Calculated properties

Crystal	Space group	Case	Functional	Remark	E_f [eV]
La3Au8Al3	P-1	neutral Au vacancy (site 1 of 4), 28-atom cell, from the pure elements	HSE06	doubtful: it includes the strain energy of another functional's geometry	1.09
monoclinic Co1 Cu5 Ni2	Pm	neutral Ni-on-Co antisite, 32-atom cell, from the pure elements	MACE-MPA-0 (machine-learned potential)	-	-0.24
rhombohedral AIS	R3m	neutral In vacancy, 28-atom cell, from the pure elements	PET-OMat-S (machine-learned potential)	-	3.35
cubic Al6 B1 Ga1 N8	F-43m	neutral interstitial Ga, 32-atom cell, from the pure elements	optPBE-vdW	doubtful: it includes the strain energy of another functional's geometry	5.72
Y4GeBiSe2	P2/m	neutral Se interstitial, 32-atom cell, from the pure elements	PET-MAD-S 1.6 (machine-learned potential)	-	0.51
La5PSe4	I4/mmm	neutral Se interstitial, 30-atom cell, from the pure elements	LDA	doubtful: it includes the strain energy of another functional's geometry	0.29
LaRhPdSi2	I-4m2	neutral Pd vacancy, 25-atom cell, from the pure elements	r²SCAN	-	2.06
Hf5Fe2Au	I4/mcm	neutral Hf vacancy (14-fold site), 32-atom cell, from the pure elements	r²SCAN	-	2.28
CaRh3Sn2	P6mm	neutral Ca vacancy, 36-atom cell, from the pure elements	PET-MAD-S 1.6 (machine-learned potential)	doubtful	3.67
cubic Cu3 Sb1 Se4	P-43m	neutral Sb-on-Se antisite, 32-atom cell, from the pure elements	r2SCAN+rVV10	-	1.14
NbRu4CuAl4	Amm2	neutral Al-on-Ru antisite (next to 4 Al, 4 Nb and 6 Ru), 40-atom cell, from the pure elements	GGA-PBEsol	-	1.18
Si4CGe3	C2	neutral C interstitial, 64-atom cell, from the pure elements	GGA-PBEsol	-	2.90
orthorhombic Co1 Pt1 Ti1 W1	Pmmm	neutral Co vacancy, 32-atom cell, from the pure elements	SevenNet-l3i5 (machine-learned potential)	doubtful: it relaxed to a cell whose proportions differ from the given one's by over 8%	1.45
LaIr2GaGe	P4/nmm	neutral Ga-on-Ge antisite, 30-atom cell, from the pure elements	r2SCAN+SOC	doubtful: it includes the strain energy of another functional's geometry	0.17
monoclinic Cd2 S3 Se2 Zn3	Cm	neutral S vacancy (next to 4 Zn), 30-atom cell, from the pure elements	PET-OMat-S (machine-learned potential)	-	3.18
hexagonal Au1 C2 Si1 V4	P-6m2	neutral vanadium-on-Au antisite, 32-atom cell, from the pure elements	HSE06	doubtful: it includes the strain energy of another functional's geometry	0.33
Zn7S4Se3	R3	neutral S vacancy (site 2 of 2), 28-atom cell, from the pure elements	PET-MAD-S 1.6 (machine-learned potential)	-	4.06
trigonal Ag2 In3 La3 Rh1	P31m	neutral La vacancy, 27-atom cell, from the pure elements	optB88-vdW	doubtful: it includes the strain energy of another functional's geometry	2.47
tetragonal Al5 Rh1 Y1	P4/mmm	neutral Al vacancy (12-fold site), 56-atom cell, from the pure elements	vdW-DF3-opt2	doubtful: it includes the strain energy of another functional's geometry	2.13
Mo2CrPtN	P4/mmm	neutral Mo vacancy, 30-atom cell, from the pure elements	SOGGA11	doubtful: it includes the strain energy of another functional's geometry	1.63
triclinic Pb1 S2 Sn1	P-1	neutral S-on-Sn antisite, 32-atom cell, from the pure elements	r2SCAN+rVV10	doubtful: the cells may differ in a second way, such as a distortion that only some of them made, so their differences needn't come from the stated change	1.02
tetragonal At2 Cl2 Cs2 Pb1	I4/mmm	neutral interstitial H atom, 35-atom cell, from the pure elements	GGA-PBEsol	-	2.07
monoclinic Ag1 Cu4 Pd1 Sn2	Pm	neutral Sn-on-Pd antisite, 32-atom cell, from the pure elements	optPBE-vdW	doubtful: it includes the strain energy of another functional's geometry	2.41
tetragonal Co1 Mo2 Ni1	I4/mmm	neutral interstitial B atom, 32-atom cell, from the pure elements	r²SCAN	-	0.28
Sr2Pd3InSn4	P-4m2	neutral Pd vacancy (8-fold site), 30-atom cell, from the pure elements	HSE06	doubtful: it includes the strain energy of another functional's geometry	1.62
tetragonal Ge2 Pt2 Y1	P4/nmm	neutral Ge vacancy (5-fold site), 30-atom cell, from the pure elements	PET-OMat-S (machine-learned potential)	-	2.11
rhombohedral Cs1 O3 Rb1 Sn2	R-3m	neutral Rb vacancy, 28-atom cell, from the pure elements	LDA	doubtful: it includes the strain energy of another functional's geometry	2.81
triclinic Cd5 Se3 Te4 Zn2	P1	neutral interstitial F atom, 28-atom cell, from the pure elements	PET-MAD-S 1.6 (machine-learned potential)	-	-2.40
tetragonal Br4 Hg1 Li2	I-42m	neutral Hg-on-Li antisite, 35-atom cell, from the pure elements	GGA-PBEsol	-	3.33
tetragonal Al1 Ge3 La2 Rh4	P-4m2	neutral Al-on-La antisite, 40-atom cell, from the pure elements	r2SCAN+SOC	doubtful: it includes the strain energy of another functional's geometry	3.09
cubic Nb3 Ni1	Pm-3n	neutral Nb-on-Ni antisite, 32-atom cell, Ni-rich	SevenNet-l3i5 (machine-learned potential)	-	0.78
tetragonal titanium(II) telluride	P4/nmm	neutral Ti-on-Te antisite, 32-atom cell, Ti-rich	r2SCAN+D3(BJ)	-	1.30